Simulation summary

Calculations on Bi12TiO20 (I23) (carriers: electrons) with HSE yield a HSE06 electron effective mass along the lightest direction without SOC of 0.75 m_e, a m_e* (HSE06 w/o SOC, heaviest direction) of 0.75 m_e, an assured DOS mass m_d* for electrons from non-SOC HSE06 of 1.61 m_e, a Fermi-surface complexity factor for electrons from the HSE06 hybrid functional neglecting spin-orbit interaction of 3.1, an assured N_v*K* for electrons (HSE06 w/o SOC) of 3.1 and a non-SOC HSE06 minimum direct CB to CB+1 energy difference near the conduction band bottom of 0.00 eV.